First-principles data

When ordered CuCl0.6Br0.4 (space group Immm) is calculated with PET-OMat-S (machine-learned potential) (remark: without LO-TO splitting), the highest Γ-point phonon frequency is 173 cm^-1.